DFT (r2SCAN) run on ScWCN(11-28) (space group #186) finished: surface energy = 2.83 J/m²
DFT (r2SCAN) run on Ni3Ir13(0 1 0) (space group #38) finished: surface energy = 2.35 J/m²
r²SCAN+rVV10 run on LiAgVO3(OH) (space group #4), (1 1 -2) facet finished: surface energy = 0.57 J/m²
DFT (r2SCAN) run on Gd8MnGa7O24(1 1 -1) (space group #14) finished: surface energy = 1.50 J/m²
DFT (r2SCAN) run on ordered In0.5Al0.5BO3(10-14) (space group #148) finished: surface energy = 0.96 J/m²
DFT (r2SCAN) run on Zr2Ge3(1 1 2) (space group #59) finished: surface energy = 1.27 J/m²
DFT (r2SCAN) run on ZrGeSi (space group Cmcm), (130) surface finished: surface energy = 1.40 J/m²
DFT (r2SCAN) run on NiCu8Ge3(10-11) (space group #173), spin-unpolarized finished: surface energy = 1.25 J/m²
DFT (r2SCAN) run on antiperovskite Sc3InN(1 1 0) (space group #221) finished: surface energy = 1.86 J/m²
DFT (r2SCAN) run on HfZr2P(1 1 1) (space group #86) finished: surface energy = 1.89 J/m²
DFT (r2SCAN) run on Ni5Be6(1 1 0) (space group #71), spin-unpolarized finished: surface energy = 2.53 J/m²
DFT (r2SCAN) run on Sc2TaC2(10-14) (space group #164) finished: surface energy = 2.40 J/m²
DFT (r2SCAN) run on TiVCo2SnBi(0 0 1) (space group #115), spin-unpolarized (remark: may be polar) finished: surface energy = 1.90 J/m²
DFT (r2SCAN) run on NbMnCo2(1 1 1) (space group #225) finished: surface energy = 2.82 J/m²
r²SCAN+rVV10 run on AgCdZnTe3(0 1 0) (space group #12) finished: surface energy = 0.36 J/m²
r²SCAN+rVV10 run on GeI2(21-30) (space group #176) finished: surface energy = 0.16 J/m²